Simulation summary

DFT (LDA) gives titanium nitride (TiN) (Fm-3m, cubic) (in the HfN lattice) a mean density of states in a window of roughly ±0.2 eV centred on E_F of 0.567 states/eV per atom and an average band velocity magnitude at E_F of 5.605 10⁵ m/s.